Calculated properties

Calculations on AuGaSTe (R3m) with GGA-PBE yield a volume of 26.8 Å³/atom.